| compound | symmetry | case | functional | work function Φ [eV] |
|---|---|---|---|---|
| CaRh₂Sc | Fm3̄m, #225 | (110) face | r2SCAN meta-GGA | 3.4 |
| Ca₂InIr | Fm3̄m, #225 | (100) face | DFT (PBE) | 3.2 |
| GeHfS | P4/nmm, #129 | (001) face | r2SCAN+rVV10 | 4.6 |
| RhTi₂ | I4/mmm, #139 | (103) face | r2SCAN+rVV10 | 4.5 |
| CuGeP₂ | I4̄2d, #122 | (100) face | r2SCAN meta-GGA | 4.9 |
| BiLaTeYb | F4̄3m, #216 | (100) face | r2SCAN+rVV10 | 3.4 |
| CrB-type BV | - | (131) face | r2SCAN meta-GGA | 3.8 |
| LiO₂Ti | I4₁/amd, #141 | (100) face | DFT (PBE) | 2.2 |